Calculations on Ba6AuGa2N [P2_1/c] with r2SCAN meta-GGA yield a μ_Ga of 0.43 Bohr magnetons.

Calculations on ZrTaW [Imma] with r2SCAN meta-GGA yield a second-order elastic constant C44 of 74.2 GPa, a second-order elastic constant C55 of 58.9 GPa and a second-order elastic constant C66 of 51.2 GPa.